First-principles data

When the elementary step cyclo[C(O)CCHCHCHCH]* → cyclo[CCCHCHCHCH]* + O* on the Ir(100) surface is calculated with harmonic transition-state theory on RPBE//rev-vdW-DF2, the log10 of the forward rate constant in s⁻¹ (200 °C) is 3.9, the log10 of the forward rate constant in s⁻¹ (300 °C) is 5.7, the log10 of the forward rate constant in s⁻¹ (400 °C) is 7.0 and the log10 of the backward rate constant in s⁻¹ (300 °C, per site at unit coverages) is 0.0.
When the reaction Ru(cymene)(tmm)* + O* → Ru(CH2C(CH)CH2)(cymene)* + OH* on Ru(0001) precovered with 5.0 O per nm² (1.59 nm² cell, cymene: p-cymene, tmm: trimethylenemethane) is calculated with harmonic transition-state theory on optB88-vdW//rev-vdW-DF2 (remark: the same calculation in rev-vdW-DF2 missed its lab check on clean surfaces' barriers; may be too fast, as any rise to the separated fragments isn't counted), the log10 of the forward rate constant in s⁻¹ (200 °C, per site at unit coverages) is 4.9, the log10 of the forward rate constant in s⁻¹ (300 °C, per site at unit coverages) is 6.5 and the log10 of the forward rate constant in s⁻¹ (400 °C, per site at unit coverages) is 7.6.
When the Mo(CH3)Cl4 + H → MoCl4 + CH4 reaction with all species adsorbed on Mo(111) is calculated with harmonic transition-state theory on r2SCAN+rVV10//rev-vdW-DF2 (remark: the same calculation in rev-vdW-DF2 missed its lab check on barriers; the path may rise further; a lower minimum lies just before the saddle; only an estimate, as no saddle converged; further bonds break past the saddle), the log10 of the forward rate constant in s⁻¹ (200 °C, per site at unit coverages) is 9.2, the log10 of the forward rate constant in s⁻¹ (300 °C, per site at unit coverages) is 10.6 and the log10 of the forward rate constant in s⁻¹ (400 °C, per site at unit coverages) is 11.5.
We ran harmonic transition-state theory on r2SCAN+rVV10//rev-vdW-DF2 on BCl2(a) → BCl(a) + Cl(a) on the Rh(100) facet (remark: the same calculation in rev-vdW-DF2 missed its lab check on barriers; no saddle was found on the path) and found that its log10 of the forward rate constant in s⁻¹ (200 °C) is 10.5, its log10 of the forward rate constant in s⁻¹ (300 °C) is 11.1, its log10 of the forward rate constant in s⁻¹ (400 °C) is 11.6 and its log10 of the backward rate constant in s⁻¹ (300 °C, per site at unit coverages) is -1.3.